Calculated properties

- an extra Ru atom in porous organosilicate glass (SiCOH) with two methyl groups to three Si, charge +1, mean over cells: r²SCAN+rVV10 on r²SCAN geometries (remark: not checked against measurements; the glass is a bond-switching model; a saddle is unconfirmed) barrier to diffuse 10 Å from its lowest-energy site 0.95 eV
- Mo3Si (Pm-3n), Mo on Si's site: PBEsol + dilute-defect thermodynamics (remark: not checked against measurements) low-temperature effective formation energy at exact stoichiometry 1.86 eV
- 0.25 ML O(hcp)/Ru(0001)-(2×2), C atom (in C7H9Ru; bonded to H, 2 C and Ru; one of 4 alike) of the adsorbed product of the step Ru(EtCp)2 → Ru(EtCp)* + EtCp*, areal coverage of 0.99 per square nanometer: r²SCAN on r²SCAN+rVV10 geometries (remark: the product may have lower forms) Bader charge on C in the ground state -0.11 e, C Bader charge (core-hole state, incl. hole charge) -1.21 e, Bader electrons gained by the adsorbate upon core-hole creation (overestimates the charge transfer) 0.85, peak-to-peak variation of the initial-state carbon 1s shift among like atoms 0.08 eV
- amorphous Al<sub>2</sub>O<sub>3</sub> with 7.2×10¹⁴ OH/cm², reaction [C4H12NSi]* + Ru(tmm)(CO)3 → [C4H12NSi]Ru(tmm)(CO)2* + CO (Ru(tmm)(CO)3 = tricarbonyl(trimethylenemethane)ruthenium) at a full inhibitor layer of bis(dimethylamino)dimethylsilane (bound by SiMe2(NMe2)2 + H* → SiC4H12N* + C2H7N; 1.8 per nm²), less one molecule per cell,, supercell area of 1.11 nm²: r²SCAN+rVV10 (remark: not checked against measurements; an unconfirmed saddle; one patch of a glass that a learned potential made; the slab has a lower form) TS energy relative to separated reactants 1.26 eV, E<sub>TS</sub> − E<sub>IS</sub>, with the adsorbed state as initial state (IS) 2.07 eV
- 0.463 at.% In-substituted Ge (Fd-3m, impurity density 2.0×10²⁰ cm⁻³), host at its undoped r2SCAN lattice constants, with an ordered array of neutral impurities: r²SCAN (remark: not checked against measurements) calculated bandgap variation arising from impurity-induced lattice strain alone -0.007 eV
- Ga vacancy near the interface of Al2O3 on GaN(0001), in GaN, 4.2 Å from interface 2 (GaN (000-1), N face, against Al<sub>2</sub>O<sub>3</sub>), 4 N neighbours: HSE (remark: one site in one model; this method missed its lab check) vertical charge transition level above the GaN VBM (charge -2 → -3) 2.95 eV, lattice relaxation energy following the vertical -2 → -3 transition 0.75 eV, vertical charge transition level above the GaN VBM (charge -3 → -2) 1.62 eV, lattice relaxation energy following the vertical -3 → -2 transition 0.57 eV, mass-weighted distortion ΔQ (-2/-3) 1.9 amu^½ Å
- transition state 3 of the Si(OSiH<sub>3</sub>)<sub>2</sub>Cl-OSiH<sub>3</sub> + HF<sub>2</sub>⁻ reaction in water (Si–O scission pathway, cluster model of SiO<sub>2</sub>), 3 further explicit waters, etchant at 1 mol/L, associative path; at this point: Si-O breaks: ωB97M-V/SMD//B3LYP-D4 Si-O Wiberg bond order (bond to the leaving group) 0.19, IAO atomic charge at the Si centre 1.81 e, leaving O atom charge (IAO) -0.87 e
- silicon, interstitial fluorine (F<sub>i</sub>), charge -1, atom: Si with 4 Si at 2.35 to 2.37 Å and 1 F at 2.75 Å, 2.8 Å from the defect: PBEsol ΔSCF on r²SCAN geometries (remark: such values missed their lab check; one k-point can split like atoms by about 0.3 eV; the frozen core may make Si's shifts 10 to 20% too large) Si 2p core-level shift relative to the perfect crystal -0.41 eV
- an extra Mg atom in fluorosilicate glass (SiOF) with 7% F, charge 0, mean over cells' lowest sites: PBEsol on r²SCAN geometries (remark: not checked against measurements; the glass is a bond-switching model) solution energy referenced to bulk Mg 0.81 eV, formation energy with μ_Mg set to the energy of an isolated Mg atom -0.91 eV
- gaseous ZrCl3(OEt), name: trichloro(ethoxo)zirconium: binary-encounter-Bethe (BEB) theory on Hartree-Fock orbitals with an ωB97M-V threshold (remark: not checked against measurements; Hartree-Fock's electronic state may differ from DFT's) 100 eV total electron ionisation (EI) cross-section 18.9 Å², 200 eV total electron ionisation (EI) cross-section 15.0 Å², 500 eV total electron ionisation (EI) cross-section 8.83 Å², 1000 eV total electron ionisation (EI) cross-section 5.35 Å²
- bare (10-10) face of AlN, C atom (in C5H7O2; bonded to 3 H and C; C-C 1.49 Å) of reacted acetylacetone (enol) (split into C5H7O2 (on Al and N) and H (on N)), areal coverage of 1.08 per square nanometer: r²SCAN+rVV10 (remark: other products may be lower) shortest C–H bond length 1.09 Å, maximum bond distance r<sub>max</sub>(C–H) 1.10 Å, height above the topmost non-hydrogen atom of the adsorbate-free surface 3.3 Å
- RuAl (110) surface, no adsorbates, etch step CHF3(g) → CHF2 (on 2 Ru) + F (on 1 Al and 1 Ru) (CHF3 breaking its C-F bond), cell area 1.00 nm²: transition-state theory on rev-vdW-DF2//r²SCAN+rVV10 (remark: not checked against measurements; a lower path may exist; its electronic state is in doubt; r2SCAN+rVV10's magnetism here may be an artefact) log10 of the reaction rate per free site (s⁻¹) from the gas at 1 Torr and 25 °C -13.9, log10 of the reaction rate per free site (s⁻¹) from the gas at 1 Torr and 250 °C -6.4, log10 of the reaction rate per free site (s⁻¹) from the gas at 1 Torr and 600 °C -2.1, log10 of the surface reaction rate constant in s⁻¹ at 25 °C, from the adsorbed state -6.7, log10 of the surface reaction rate constant in s⁻¹ at 250 °C, from the adsorbed state 1.9
- gaseous triethylaluminium (AlEt3), Al atom (bonded to 3 C), isolated, in vacuum: r²SCAN ΔSCF on r²SCAN+rVV10 geometries (remark: its lab check passed, but lacked some of these elements) Al 2p3/2 core-level shift with respect to Al bound to 3 Cl atoms in gaseous AlCl<sub>3</sub> -3.73 eV, initial-state contribution to the Al 2p3/2 core-level shift relative to Al bonded to 3 Cl in gas-phase AlCl<sub>3</sub> -3.57 eV, final-state effect on the Al 2p3/2 core-electron binding energy shift from Al bonded to 3 Cl in gaseous AlCl<sub>3</sub> -0.16 eV
- 3-layer stack of MoSi2N4 in AbBcBbA CaAbAaC AcCbCcA stacking, stacking listed bottom to top, anions in uppercase: rev-vdW-DF2 (remark: not checked against measurements) vdW gap d<sub>vdW</sub> between layers 1 and 2 from the bottom (atomic plane to atomic plane) 2.995 Å, vdW gap d<sub>vdW</sub> between layers 2 and 3 from the bottom (atomic plane to atomic plane) 2.893 Å
- monoclinic (P21/c) Hf0.5Zr0.5O2 with Ca on 3.12% of the cation sites and compensating vacancies on 1.56% of the O sites, clamped to the polar phase's (001) plane at +1% biaxial strain, in its own lowest orientation, one quasi-random Zr16Hf15CaO63 cell: r²SCAN+rVV10 average Bader charge of Ca 1.57 e, average Bader charge of Hf 2.72 e, average Bader charge of Zr 2.68 e, average Bader charge of O -1.35 e
- GaAs(110) surface with every topmost Ga capped by one OH and every topmost As by one H, surface O atom (bonded to Ga, and to Si of the adsorbate; 0.1 Å below the adsorbate-free surface's top heavy atom) beside the adsorbed product of the step O-H* + SiMe3(NMe2) → O-SiMe3* + HNMe2, areal coverage of 0.74 per square nanometer: HSE06 ΔSCF on r²SCAN+rVV10 geometries (remark: its lab check passed, but had no case like this; the surface is metastable, as it has a lower form; the product may have lower forms) O 1s core-level binding energy (CLBE, from the surface's pre-adsorption vacuum level, aligned to one measured peak) 534.92 eV
- appearance of Cl⁺ from gaseous NClBr<sub>2</sub> under electron impact (co-products: NBr<sub>2</sub> + 2 e⁻): ωB97M-V//ωB97X-D3(BJ) (remark: not checked against measurements) 0 K thermochemical threshold energy 14.62 eV
- Al3 Li1 (Pm-3m), lithium self-interstitial (Li<sub>i</sub>): GGA-PBEsol (remark: the same calculation in r2SCAN missed its lab check on diffusion in compounds) migration barrier E<sub>m</sub> 0.24 eV, E<sub>a</sub> of diffusion including the defect formation energy, stoichiometric compound at 300 °C 2.19 eV
- polar orthorhombic HfO<sub>2</sub> (Pca2₁) with N on 6.25% of anion sites, charge-compensated by vacancies on 3.12% of O sites, Hf<sub>32</sub>O<sub>58</sub>N<sub>4</sub> supercell, cell shape and volume relaxed to zero stress: r²SCAN+rVV10 (remark: not checked against measurements) mean high-frequency relative permittivity 4.91
- amorphous In-Ga-Zn oxide (In:Ga:Zn = 3:1:2), Zn atom (bonded to 5 O; to 6 O without the defect; 2.55 Å from the defect) at interstitial H (charge -1; as H on metal; nearest metals Zn at 1.6 Å, In at 2.1 Å, Zn at 2.6 Å, Zn at 2.7 Å and Zn at 3.1 Å): r²SCAN (remark: such values missed their lab check; a learned potential made the glass; usually not the lowest form at this charge) zinc-67 quadrupolar coupling C_Q 19.9 MHz, quadrupolar asymmetry parameter η<sub>Q</sub> 0.85
- complex of a regular Si–Si bond and added H close to the Si(001)–SiO<sub>2</sub> interface (structural model 2), at a depth of 1.9 Å in the Si from interface 1: r²SCAN (remark: one site in one model; not checked against measurements) hydrogen binding energy (positive when bound, relative to the free atom) for a charge-conserving reaction at q = +1 3.56 eV, binding energy referenced to a single H atom in vacuum (p-type limit with E<sub>F</sub> at the Si VBM, positive for exothermic binding) 2.00 eV, energy required to remove H as a free atom with E<sub>F</sub> at the center of the Si bandgap 1.62 eV, binding energy E<sub>b</sub> with respect to a free H atom (E<sub>F</sub> at the Si CBM, E<sub>b</sub> > 0 if bound) 1.70 eV
- amorphous gallium zinc oxide with an atomic Ga:Zn ratio of 2:1, Zn atom (bonded to 4 O; 3.34 Å from the defect) at an O vacancy holding one H (charge +1; as H on metal; the missing O was bonded to 3 Ga; nearest metals Ga at 1.9 Å, Ga at 2.4 Å, Ga at 2.6 Å, Ga at 3.0 Å and Zn at 3.3 Å): r²SCAN (remark: not checked against measurements; a learned potential made the glass; includes a lasting rearrangement of the glass; without the cell's charged background, about 0.2 eV higher per unit of positive charge; with the core hole its sign may differ) initial-state Zn 1s core-level binding energy shift relative to the Zn average in the defect-free film 0.13 eV, defect-induced initial-state shift in the Zn 1s binding energy of the same atom -0.34 eV
- Zn and Ta co-doped wurtzite GaN (8.33% and 4.17% of cation sites, respectively), cell relaxed to zero stress, single Ga<sub>42</sub>Zn<sub>4</sub>Ta<sub>2</sub>N<sub>48</sub> SQS, all units switched together via the layered hexagonal phase: HSE06 on r²SCAN+rVV10 geometries (remark: not checked against measurements) transition-state energy for polarization switching, relative to the initial polar state 415.2 meV per formula unit
- reaction H<sub>2</sub>O<sub>2</sub> + Si<sub>2</sub>H<sub>6</sub> → H<sub>2</sub>O + SiH<sub>3</sub>(OSiH<sub>3</sub>) in aqueous solution, pure water as a continuum only, non-dissociated solutes at 1 mol/L: ωB97M-V/C-PCM//B3LYP-D4 (remark: checked against only a few measurements) Gibbs free energy of reaction at 25 °C -504.9 kJ mol⁻¹
- the gas-phase oxidative addition RhCl(PF3) + NH3 → RhH(NH2)Cl(PF3): transition-state theory with Eckart tunneling on PBE0-D3(BJ)//ωB97X-D3(BJ) (remark: the same calculation in ωB97M-V missed its lab check on rates; needs a change of spin, so may be far slower; may be far slower at low pressure) base-10 logarithm of the bimolecular rate constant in cm³ molecule⁻¹ s⁻¹ for the singlet path at 100 °C in the high-pressure limit -14.9, base-10 logarithm of the bimolecular rate constant in cm³ molecule⁻¹ s⁻¹ for the singlet path at 200 °C in the high-pressure limit -14.7, base-10 logarithm of the bimolecular rate constant in cm³ molecule⁻¹ s⁻¹ for the singlet path at 300 °C in the high-pressure limit -14.4, base-10 logarithm of the bimolecular rate constant in cm³ molecule⁻¹ s⁻¹ for the singlet path at 400 °C in the high-pressure limit -14.3
- hafnium (P6<sub>3</sub>/mmc), hafnium vacancy hopping, host-atom diffusion: optB86b-vdW on r²SCAN geometries intrinsic diffusion activation energy (equilibrium vacancies) 3.25 eV
- Cu<sub>2</sub>O(100) with 5.6 bridging OH/nm² (model of native copper oxide), H2O adsorbed on a full inhibitor layer of acetic acid (bound by AcOH + OH* → C2H3O2* + H2O; 5.6 per nm²), supercell area of 1.43 nm²: r²SCAN+rVV10 (remark: the reference surface relaxed to a lower form) Δμ per cell on adsorption (positive for positive end outward) -0.01 e Å, zero-point energy correction to the adsorption energy 0.11 eV, harmonic adsorption entropy at 250 °C and 1 bar -155 J/(mol K)
- amorphous indium zinc oxide with an atomic In:Zn ratio of 1:2, O atom (bonded to 2 In and 2 Zn; 3.72 Å from the defect) at an O vacancy (charge +2; the missing O was bonded to 1 In and 3 Zn; nearest metals Zn at 2.0 Å, Zn at 2.2 Å, In at 2.4 Å, Zn at 2.7 Å and Zn at 3.3 Å): r²SCAN (remark: not checked against measurements; a learned potential made the glass; includes a lasting rearrangement of the glass; without the cell's charged background, about 0.2 eV higher per unit of positive charge; with the core hole its sign may differ) initial-state O 1s core-level binding energy shift relative to the O average in the defect-free film -0.39 eV, defect-induced initial-state shift in the O 1s binding energy of the same atom -0.11 eV
- low-density non-crystalline InGaZnO<sub>4</sub> (mass density 5.53 g/cm³), H atom (neighbours In at 1.72 Å (which has 4 O); nearest O at 2.59 and 2.73 Å) at an O vacancy holding two H (charge 0; as two H on metals; the missing O was bonded to 2 In and 1 Zn; nearest metals In at 2.0 Å, Zn at 2.1 Å, In at 2.1 Å, Zn at 3.6 Å and Zn at 3.6 Å): HSE06 on r²SCAN geometries (remark: such values missed their lab check, which had only other elements; a learned potential made the glass) nuclear quadrupole coupling constant C_Q of ²H 0.063 MHz, quadrupolar asymmetry parameter η<sub>Q</sub> 0.02
- clean Ge(001)-(2×1), reaction GeH4(g) → GeH3* + H* (dissociative adsorption; GeH3 goes to the Sn atom and H to the Ge atom) at the two atoms of one dimer (bare Ge and bare Sn), surface supercell of 2.56 nm²: r²SCAN+rVV10 (remark: this method missed its lab check on barriers; the saddle covers only part of the step) surface reaction barrier from the adsorbed reactant, E<sub>act</sub> 0.48 eV, transition state energy with respect to the isolated reactants 0.06 eV
- N-doped 3C-SiC (F-43m) with 3.7% of the C sites substituted (1.8×10²¹ cm⁻³), host at its undoped r2SCAN lattice constants, with an ordered array of neutral impurities: r²SCAN (remark: not checked against measurements) Δ<sub>SOC</sub>(E<sub>F</sub> − E<sub>C</sub>) for the undoped host with rigid bands at the same electron concentration n 0.000 eV
- B-niobium pentoxide, interstitial silicon (Si<sub>i</sub>): DD-RSH-CAM (remark: a lower state may be missing; a less sure level; this method missed its lab check) E(3+/4+) - E<sub>VBM</sub> 3.77 eV, E<sub>CBM</sub> - E(3+/4+) 1.20 eV, E(2+/3+) - E<sub>VBM</sub> 4.67 eV, E<sub>CBM</sub> - E(2+/3+) 0.30 eV